Computed values

Crystal & Space group & Theory & Remark & Formation energy [eV/atom] \\
\hline
W3ReSe2Te6 & Pm & PET-MAD-S 1.6 (machine-learned potential) & doubtful: it includes the strain energy of another functional's geometry & -0.2 \\